Formula	Space group	System	Method	Remark	Result	measured
ordered WS₁.₅Se₀.₅	No. 44	-	optB88-vdW	-	calculated energy gap 0.96 eV	-
LiAlS2	R3m	-	PBE+D3(BJ)	-	K_0 48 GPa	-
YLuB₄C₄	No. 83	-	DFT-PBEsol	-	density of states within about 0.2 eV of the Fermi energy 0.163 states/eV per atom	-
RbNaS	No. 129	-	RPBE	doubtful	harmonic average of the effective mass of holes over crystal directions 1.587 m₀	-
rock-salt InN	Fm-3m	-	MACE-MPA-0 (machine-learned potential)	-	polycrystalline shear modulus in the Voigt-Reuss-Hill approximation 94.08 GPa; VRH Young's modulus 238.5 GPa; elastic constant C11 275.2 GPa; elastic constant C12 118.7 GPa; elastic constant C44 106.4 GPa; ν (Hill average) 0.267	-
SrCaTi₂O₆	No. 63	-	PET-MAD-S 1.6 (machine-learned potential)	-	average volume per atom 11.5 Å³/atom	-
C15 ScAl₂	-	-	PET-OMat-S (machine-learned potential)	-	average volume per atom 18.2 Å³/atom	-
EuAl₄	No. 139	-	DFT-PBEsol	-	average volume per atom 20.4 Å³/atom	-
HfAuAl	No. 216	-	WC	-	effective mass of electrons 0.31 m₀	-
CuZnO₂	No. 160	-	MACE-MPA-0 (machine-learned potential)	-	K_0 126 GPa	-
InGaCdO₄	No. 160	at the lattice parameters of InGaZnO₄	DFT-PBEsol	-	calculated smallest direct gap 1.033 eV	-
TiGeO4	F-43m	-	MACE-MPA-0 (machine-learned potential)	-	formation enthalpy -2.46 eV/atom	-
Fe2CoNi	P4/mmm	-	LAK	-	magnetic moment per atom 2.15 μB per atom	-
ordered Mg₀.₅Zn₀.₅O	No. 156	-	HSEsol	-	calculated energy gap 3.41 eV	Mg0.5Zn0.5O (alloy): band gap 4.5 eV (film, metastable solid solution)
ordered InSe₀.₅S₀.₅	No. 187	-	r²SCAN+rVV10	-	average volume per atom 28.0 Å³/atom	-
ordered Hg₀.₂₅Zn₀.₇₅S	No. 115	(001) in-plane biaxial strain of +2.4%	CHGNet 0.3.0 (machine-learned potential)	-	E_strain 3.712 meV atom⁻¹; avg. in-plane stress (+ = tension) 1.187 GPa	-